First-principles data

TaO$_{5}$As [Pnma]; r2SCAN; formation energy: -2.2 eV/atom